First-principles data

ScTiPd3Au4 (space group Cm) / hybrid DFT (HSE06) / formation energy -0.64 eV per atom
SrPbGeSe4 (space group Ama2) / LAK (remark: doubtful: it includes the strain energy of another functional's geometry) / formation energy -1.00 eV per atom
Ca2ZnNAs (space group P4/mmm) / vdW-DF-cx (remark: doubtful: it includes the strain energy of another functional's geometry) / formation energy -0.91 eV per atom
Ti3Pt2NiSi3 (space group P3m1) / PET-OMat-S (machine-learned potential) / formation energy -0.87 eV per atom
BaPt2GeBi (space group P2_1/m) / DFT-PBEsol / formation energy -0.70 eV per atom
Ba2Al (space group C2/m) / PET-OMAD-S (machine-learned potential) / formation energy -0.11 eV per atom
Ag2In2GaSn3 (space group C222) / AM05 (remark: doubtful: it includes the strain energy of another functional's geometry) / formation energy 0.07 eV per atom
Mg2TeCl2 (space group R-3m) / vdW-DF3-opt1 / formation energy -1.52 eV per atom
Pt4Te3Se5 (space group Pm) / PET-OMAD-S (machine-learned potential) / formation energy -0.34 eV per atom
Ta4Mo3 (space group C2/m) / optB86b-vdW (remark: doubtful: it includes the strain energy of another functional's geometry) / formation energy -0.16 eV per atom
TiPtSi2 (space group Pmn2_1) / DFT-PBEsol / formation energy -0.65 eV per atom
ZrCo2Al (space group Pm-3m) / DFT-PBEsol / formation energy -0.43 eV per atom
TiNbTa4Ni2Al16 (space group Fmm2) / DFT (r2SCAN) / formation energy -0.27 eV per atom
MgHg2S3 (space group Imm2) / r²SCAN-L (remark: doubtful: it includes the strain energy of another functional's geometry) / formation energy -0.63 eV per atom
Mg2CdY3Cu3 (space group Amm2) / DFT-PBEsol / formation energy -0.25 eV per atom
AuAl (space group P6_3/mcm) / optB88-vdW (remark: doubtful: it includes the strain energy of another functional's geometry) / formation energy -0.36 eV per atom [measured: AuAl (phase not stated): formation enthalpy -18.5 kcal/mol (298 K)]
RbGaP (space group C2/m) / SevenNet-l3i5 (machine-learned potential) / formation energy -0.41 eV per atom
Cs2OsO2Cl4 (space group I4/mmm) / DFT-PBEsol / formation energy -1.39 eV per atom
palmierite-type Sr3V2O8 / DFT (LDA) (remark: doubtful: it includes the strain energy of another functional's geometry) / formation energy -3.29 eV per atom
Ru5Ir6Co (space group Immm) / PET-OMat-S (machine-learned potential) / formation energy -0.01 eV per atom
KAgF3 (space group Pm-3m) / DFT (LDA) / formation energy -1.98 eV per atom
Bi3Sb3S4Te5 (space group P1) / SCAN (remark: doubtful: it includes the strain energy of another functional's geometry) / formation energy -0.16 eV per atom
ScBi2SbTe6 (space group Pm), nanosheet, 1 monolayer / rVV10 / formation energy -0.34 eV per atom
Ti10ON (space group P-1) / r²SCAN+rVV10 / formation energy -0.90 eV per atom
FeCoSi (space group Pnma) / DFT (r2SCAN) / formation energy -0.27 eV per atom
TaRuAu (space group I4mm) / DFT (LDA) (remark: doubtful: it includes the strain energy of another functional's geometry) / formation energy -0.15 eV per atom
HfNAt (space group Pmmn), sheet, 1 layer / r²SCAN+D3(BJ) / formation energy -1.62 eV per atom
Li2NiIn (space group F-43m) / WC (remark: doubtful: it includes the strain energy of another functional's geometry) / formation energy -0.20 eV per atom
Ba3In2Bi3Sb (space group Cm) / AM05 (remark: doubtful: it includes the strain energy of another functional's geometry) / formation energy -0.71 eV per atom
Sr3Cu3Zn8 (space group Immm) / TPSS (remark: doubtful: it includes the strain energy of another functional's geometry) / formation energy -0.11 eV per atom
InAl3As2Sb2 (space group P3m1) / hybrid DFT (HSE06) / formation energy -0.34 eV per atom
La3CuSiS7 (space group P6_3) / DFT-PBEsol / formation energy -1.71 eV per atom